Calculations on the reaction Ir(C2H4)2(Cp)* → Ir(C2H4)2* + (Cp)* on Ir(111) precovered with 7.4 O per nm² (1.61 nm² cell) with RPBE//rev-vdW-DF2 (remark: the barrier may be far too high, as the path may not begin at the reactant's lowest pose; the clean surface's value is doubtful; DFT didn't follow the whole path) yield a coverage-induced shift of the transition-state energy from its clean-surface value, both relative to the gas phase of 0.77 eV.